## layered LiCoO2 (R-3m, No. 166)
r2SCAN+U results
bulk modulus: 164 GPa
measured: bulk modulus = 149 GPa

## As1 Ho3 S2 (Immm, No. 71)
r²SCAN results
bulk modulus: 98 GPa

## Cu6 Lu1 Na1 O8 (Pm-3, No. 200)
r2SCAN+U results
bulk modulus: 165 GPa

## Ga8 Ni1 Sc2 (P4/mmm, No. 123)
r²SCAN results
bulk modulus: 93 GPa

## Co2 Ge2 Sr1 (I4/mmm, No. 139)
LDA results
bulk modulus: 96 GPa

## Ba2 Bi2 Cs1 O7 (I4/mmm, No. 139)
r²SCAN results
bulk modulus: 96 GPa

## Sr2Ag (C2/m)
r²SCAN results
bulk modulus: 19 GPa

## Ge1 Ru1 Sc1 (P-62m, No. 189)
r²SCAN results
bulk modulus: 160 GPa

## F7 K2 Pa1 (C2/c, No. 15)
r2SCAN+rVV10 results
bulk modulus: 46 GPa

## Al4 Cu1 Ga1 Se8 (P-4, No. 81)
r²SCAN results
bulk modulus: 46 GPa

## Rb2Cd3O4 (Cm)
r²SCAN results
bulk modulus: 50 GPa

## B2 O4 V1 (C2/c, No. 15)
r2SCAN+U+rVV10 results
bulk modulus: 209 GPa

## TcCoSi4 (I4/mcm)
r²SCAN results
bulk modulus: 194 GPa

## Ge4 Mn1 Rh1 (I4/mcm, No. 140)
r²SCAN results
bulk modulus: 100 GPa

## In3 Sb1 Se6 (C2/m, No. 12)
r2SCAN+rVV10 results
bulk modulus: 27 GPa

## AgGaSnS4 (I-4)
r2SCAN+rVV10 results
bulk modulus: 41 GPa

## ordered Hf0.25Zr0.75N (Pm-3m, No. 221)
r²SCAN results
bulk modulus: 269 GPa

## Cu1 Ge2 Hf2 (C2/m, No. 12)
r²SCAN results
bulk modulus: 149 GPa

## Au2 Si2 Th1 (I4/mmm, No. 139)
r²SCAN results
bulk modulus: 137 GPa

## Cd1 N1 Sc3 (Pm-3m, No. 221)
r²SCAN results
bulk modulus: 111 GPa

## LiMn2O(PO4)2 (Pnma)
r2SCAN+U results
bulk modulus: 91 GPa

## B1 Be1 Mo2 (Amm2, No. 38)
r²SCAN results
bulk modulus: 279 GPa

## Ba5 O14 V5 (P-3m1, No. 164)
r²SCAN results
bulk modulus: 102 GPa

## Bi3 O1 Te3 (P6_3/m, No. 176)
r2SCAN+rVV10 results
bulk modulus: 42 GPa